rev-vdW-DF2 predicts that the decomposition of adsorbed Nb(CH$_3$)$_3$Cl$_2$ to adsorbed Nb(CH$_3$)$_3$Cl and adsorbed Cl on silicon-terminated NbSi$_2$(10$\bar{1}$2) with 13.7 preadsorbed silicon atoms per square nanometer (1.53 nm² cell) (remark: the layer has a lower arrangement that the search missed; the barrier may be too high, as the path starts above the reactants' lowest state) has a Nb-Cl bond length in the transition state (breaking bond) of 3.13 Å, a magnitude of the TS imaginary frequency with the slab atoms held fixed of 36 1/cm, a net QTAIM charge on the adsorbate in the transition state of -0.48 e and a ZPE difference between transition state and initial state of 0.04 eV.